Within r2SCAN+rVV10, Au-197 Mossbauer data on BaAgAuGeS₄ (C2) is found to have a quadrupole splitting ΔEQ of Au of -4.40 mm/s, a zz component of the Au electric-field-gradient tensor in its principal axis system of -41.4 ×10²¹ V/m² and an asymmetry parameter η of the Au EFG tensor of 0.13.
Within DFT (r2SCAN), Mn₂AuBr₈ (C2/m) is found to have a Curie-Weiss temperature θCW of 116 K.
K2Pb2Se2S (C2/m) was studied in r2SCAN+rVV10 shifted to the HSE06 gap, where its direct optical absorption coefficient α at λ = 589 nm equals 4.0 per μm.
Fe₁₄NiIr (Cmmm) was studied in DFT (r2SCAN), where its zz component of the Ir electric-field-gradient tensor in its principal axis system equals 13.6 ×10²¹ V/m² and its asymmetry parameter η of the Ir EFG tensor equals 0.22.